Calculations on Cl-for-Co substitution at the fluorite CoSi<sub>2</sub> Σ3 (112)[1-10] STGB (replacing the most tightly squeezed cobalt atom, one solute atom for every 1.04 nm²) with r2SCAN (remark: not checked against measurements) yield a solute binding energy relative to a substitutional site in bulk CoSi<sub>2</sub>, negative if bound of 0.55 eV.